{"compound": "gas-phase reaction ZnI2 + HF → ZnFI + HI", "method": "r2SCAN-D4//PBE0-D3(BJ)", "remark": "not checked against measurements", "reaction enthalpy change, ΔH_rxn (298 K) [kJ/mol]": 77.2}
{"compound": "gas-phase reaction Ta(N(CH3)2)5 → Ta(CH3NCH2)(N(CH3)2)3 + HN(CH3)2", "method": "r2SCAN-D4//PBE0-D3(BJ)", "remark": "not checked against measurements", "molar enthalpy of reaction at 298 K [kJ/mol]": 103.1}